With PET-OMat-S (machine-learned potential), we obtain for Ag3Zn [Pm-3m] an energy of formation of -0.05 eV/atom.
Calculations on SnGe3Si2N8 [No. 6] with MACE-MPA-0 (machine-learned potential) yield an energy of formation of -0.35 eV/atom.
With DFT-r2SCAN, we obtain for MoPdSi2 [No. 4] (remark: doubtful: it includes the strain energy of another functional's geometry) an energy of formation of -0.36 eV/atom.
Calculations on Mg5Co9Sb7 [P-6] with RPBE (remark: doubtful: it includes the strain energy of another functional's geometry) yield an energy of formation of 0.01 eV/atom.
With PET-OMAD-S (machine-learned potential), we obtain for AsTe [No. 225] an energy of formation of 0.05 eV/atom.
With rSCAN, we obtain for zinc-blende gallium(III) arsenide [No. 216] an energy of formation of -0.46 eV/atom. In experiments on it, the formation enthalpy is -71 kJ/mol, or -0.368 eV/atom (298 K).
Calculations on Li2H [No. 164] with SevenNet-0 (machine-learned potential) yield an energy of formation of -0.27 eV/atom.
With DFT-PBEsol, we obtain for CdHgSSe [No. 160] an energy of formation of -0.40 eV/atom.
Calculations on Cu2CdPbTe4 [No. 121] with DFT-PBE yield an energy of formation of -0.18 eV/atom.
Calculations on Ca3F2Br4 [I4/mmm] with DFT-r2SCAN (remark: doubtful: it includes the strain energy of another functional's geometry) yield an energy of formation of -2.84 eV/atom.
Calculations on Li4FeNi3O8 [No. 166] with PBE+U yield an energy of formation of -1.62 eV/atom.
With DFT (LDA), we obtain for AuGaSeTe [No. 24] an energy of formation of -0.23 eV/atom.
With MACE-MPA-0 (machine-learned potential), we obtain for GaAlC [F-43m] an energy of formation of 0.83 eV/atom.
Calculations on Y3Sc4GaN8 [Pmmm] with PET-OMat-S (machine-learned potential) yield an energy of formation of -1.57 eV/atom.
Calculations on V2O5 (vanadia) [No. 25] with DFT-PBEsol yield an energy of formation of -2.09 eV/atom. When V2O5 (Pmmn) is measured, the formation enthalpy is -373 kcal/mol (298 K).
Calculations on Cu2CdSnO4 [P-3m1] with DFT-PBEsol yield an energy of formation of -0.80 eV/atom.
With revTPSS, we obtain for TaZrC [P3m1] an energy of formation of -0.64 eV/atom.
Calculations on TaWTe4 [P-6m2] with rev-vdW-DF2 yield an energy of formation of -0.16 eV/atom.
With MACE-MPA-0 (machine-learned potential), we obtain for AuInCo4Se8 [No. 216] an energy of formation of -0.31 eV/atom.
Calculations on PbCaNb2O6 [No. 123] with DFT-PBEsol yield an energy of formation of -2.46 eV/atom.
With DFT-r2SCAN, we obtain for CuGa5S8 [P-42m] (remark: doubtful: it includes the strain energy of another functional's geometry) an energy of formation of -0.78 eV/atom.
Calculations on CuAu-I ordered InGaAs2 with PET-MAD-S 1.6 (machine-learned potential) yield an energy of formation of -0.39 eV/atom.
With MACE-MPA-0 (machine-learned potential), we obtain for CuInI4 [No. 164] (remark: doubtful: it includes the strain energy of another functional's geometry) an energy of formation of -0.36 eV/atom.
Calculations on Cs2BrI [No. 123] with DFT-PBE yield an energy of formation of -1.74 eV/atom.
Calculations on Pd2B [No. 140] with PET-OMat-S (machine-learned potential) yield an energy of formation of -0.09 eV/atom.
With DFT-PBEsol, we obtain for Sr2ZrHfO6 [No. 124] an energy of formation of -3.40 eV/atom.
Calculations on InGaSeTe [R3m] with rev-vdW-DF2 (remark: doubtful: it includes the strain energy of another functional's geometry) yield an energy of formation of -0.34 eV/atom.
With DFT-PBE, we obtain for ZrFePd [Imma] an energy of formation of -0.34 eV/atom.
With DFT-PBEsol, we obtain for Y3Sc3AlN7 [No. 160] (remark: doubtful: it includes the strain energy of another functional's geometry) an energy of formation of -1.79 eV/atom.
Calculations on LiAg7 [No. 225] with MACE-MPA-0 (machine-learned potential) yield an energy of formation of -0.07 eV/atom.
Calculations on In3As2P [No. 156] with TPSS (remark: doubtful: it includes the strain energy of another functional's geometry) yield an energy of formation of -0.19 eV/atom.
With DFT-PBE, we obtain for InNa3O2 [No. 47] (remark: doubtful: it includes the strain energy of another functional's geometry) an energy of formation of -1.01 eV/atom.